Q: What does RPBE on r2SCAN geometries give for amorphous Ru₇₀Ta₃₀ with one Ru atom replaced by Ge (mean over sites) (remark: not checked against measurements; a learned potential made the glass; sites were chosen for an easy hop of the host's atom)?
A: The binding energy with an adjacent ruthenium vacancy, positive when binding is favorable is 0.29 eV and the energy barrier for hopping into an adjacent Ru vacancy is 0.17 eV.